Computed values

ωB97M-V//ωB97X-D3(BJ) run on the gas-phase ion-pair formation e⁻ + Al(vinyl)Cl2 → AlCl2⁻ + C2H3⁺ + e⁻ (remark: not checked against measurements) finished: E_th (thermochemical, 0 K) = 10.03 eV
r2SCAN-D4//ωB97X-D3(BJ) run on gas-phase dissociative electron attachment e⁻ + AlCl2(NHMe) → AlCl(NHMe)⁻ + Cl (remark: not checked against measurements) finished: E_th (thermochemical, 0 K) = 3.48 eV
PBE0-D3(BJ)//ωB97X-D3(BJ) run on gas-phase negative ion formation via e⁻ + HfF₄ → HfF₃⁻ + F (remark: not checked against measurements) finished: E_th (thermochemical, 0 K) = 5.64 eV
r2SCAN-D4//ωB97X-D3(BJ) run on Cl⁻ formation from gaseous SnCl(OH)₂ by electron-induced ion-pair dissociation, leaving Sn(OH)₂⁺ (remark: not checked against measurements) finished: E_th (thermochemical, 0 K) = 7.72 eV
r2SCAN-D4//ωB97X-D3(BJ) run on gas-phase ion-pair formation e⁻ + B(vinyl)2 → B(vinyl)⁺ + C2H3⁻ + e⁻ (remark: not checked against measurements) finished: E_th (thermochemical, 0 K) = 12.13 eV
PBE0-D3(BJ)//ωB97X-D3(BJ) run on dissociative (e,2e) reaction of gas-phase TiClI leading to neutral TiI and the Cl⁺ ion (remark: not checked against measurements) finished: E_th (thermochemical, 0 K) = 17.90 eV
B2GP-PLYP-D3(BJ)//ωB97X-D3(BJ) run on the gas-phase ion-pair formation e⁻ + WClBr3 → WClBr2⁺ + Br⁻ + e⁻ (remark: not checked against measurements; a ground state's spin is unsure) finished: E_th (thermochemical, 0 K) = 8.11 eV
CCSD(T)//ωB97X-D3(BJ) run on gas-phase dissociative ionization e⁻ + SiCl3(OMe) → SiCl2(OMe) + Cl⁺ + 2 e⁻ (remark: not checked against measurements) finished: E_th (thermochemical, 0 K) = 17.74 eV
PBE0-D3(BJ)//ωB97X-D3(BJ) run on gas-phase reaction e + Au(C₂H₄) → Au⁺ + C₂H₄ + 2e (remark: not checked against measurements) finished: E_th (thermochemical, 0 K) = 9.84 eV
ωB97M-V//ωB97X-D3(BJ) run on dissociative (e,2e) reaction of gas-phase InHBr leading to neutral InH and the Br⁺ ion (remark: not checked against measurements) finished: E_th (thermochemical, 0 K) = 13.85 eV
r2SCAN-D4//ωB97X-D3(BJ) run on gas-phase dissociative ionization e⁻ + Sn(iPr)(NMe2) → Sn(iPr) + NMe2⁺ + 2 e⁻ (remark: not checked against measurements; a ground state's spin is unsure; the ion is taken intact, though it has a lower isomer) finished: E_th (thermochemical, 0 K) = 11.19 eV
PBE0-D3(BJ)//ωB97X-D3(BJ) run on the gas-phase ion-pair formation e⁻ + CF3CH2CHF2 → CHF2CH2CF2⁺ + F⁻ + e⁻, parent molecule: 1,1,1,3,3-pentafluoropropane (remark: not checked against measurements) finished: E_th (thermochemical, 0 K) = 10.01 eV